Calculated properties

compound; functional; zinc-chlorine distance in the activated complex (bond being broken) [angstrom]; imaginary frequency of the transition state (magnitude, rigid slab) [1/cm]; net QTAIM charge on the adsorbate in the transition state [e]; ZPE difference between transition state and initial state [eV]
the reaction ZnCl2* → ZnCl* + Cl* on Ni(111); rev-vdW-DF2; 2.49; 43; -0.40; -0.01